DFT results

| Formula | Case | Method | avg. d(Ba–O_carboxyl) [Å] | Mean Ba–O(water) bond distance [Å] | Number of hydrogen bonds donated to outer-sphere water molecules | Number of hydrogen bonds accepted from outer-sphere water molecules |
|---|---|---|---|---|---|---|
| [Ba(C2H3O2)(H2O)7]+ in water | dodecahedral, singlet, ligand bound by 1 carboxyl O; ligand, in any protonation state: acetate | B3LYP-D4/C-PCM with 12 explicit outer waters | 2.805 | 2.868 | 12 | 8 |